optPBE-vdW predicts that the point defect Mo_Ni in NiTa2O6 (nickel tantalate) (space group P42/mnm) (substituted fraction x = 1/4) has a net spin magnetic moment per cell of 8 Bohr magnetons and a maximum atom-resolved spin moment of 2.266 Bohr magnetons.

BEEF-vdW gives the point defect Ga_As^{0} (site 2 of 4) in Ga3PAs2 (space group Pm) (24-atom host supercell, chemical potentials taken from the elemental phases) (remark: doubtful) an energy of formation of 1.56 eV.

PBEsol gives the point defect V_Al^{0} (next to 8 Al and 4 Ti) in r-TiAl2 (supercell size: 24 atoms) an average DOS within approximately ±0.4 eV of the Fermi level of 0.513 states/eV per atom.

r2SCAN+rVV10 gives Sc substituting for Ba in 2H-BaNiO3 (space group P63/mmc) (1 in 6) (remark: doubtful: it includes the strain energy of another functional's geometry) a substitutional energy of 0.28 eV.

HSEsol gives Sc2AlNbO7(010) surface (space group Cm) (8.9 Å thick film) an ionization potential of 7.50 eV.

rev-vdW-DF2 predicts that Mg6RhAg(100) surface (space group I4/mmm) (4.6 Å thick film) has an average DOS within approximately ±0.2 eV of the Fermi level of 0.678 states/eV per atom.

HSE06 gives the point defect As_Se in LiHSe (lithium hydroselenide) (space group Cc) (substituted fraction x = 1/24) (remark: doubtful: the result may have an error that comes from the set-up or the analysis) a maximum atom-resolved spin moment of 0.101 Bohr magnetons.

optPBE-vdW predicts that Ti4N (space group Pm-3m) has an average DOS within approximately ±0.4 eV of the Fermi level of 1.039 states/eV per atom, a Voigt–Reuss–Hill shear modulus of 80.57 GPa, a VRH-averaged elastic modulus E of 206.2 GPa, a C11 of 253.0 GPa, a C12 of 107.3 GPa and a C44 of 86.17 GPa.

r2SCAN-L gives Ag2Cu7(11-20) surface (space group R-3) (9.1 Å thick film) (remark: doubtful: the k-mesh, or the interpolation on it, may be too coarse) an E_vac − EF of 4.44 eV.

PBEsol predicts that the point defect C_O (next to 4 La) in pyrochlore-type lanthanum zirconium oxide (substituted fraction x = 1/28) has a substitutional energy of 9.98 eV.

optB88-vdW gives the point defect Te_Mo^{0} (site 1 of 2) in BaMo6Te6 (space group P-6) (26-atom host supercell, chemical potentials taken from the elemental phases) (remark: doubtful: it includes the strain energy of another functional's geometry) an energy of formation of 3.01 eV.

LDA gives AgCu2PSe4 (space group I-42m) (remark: doubtful: it includes the strain energy of another functional's geometry) an E_f of 0.00 eV/atom.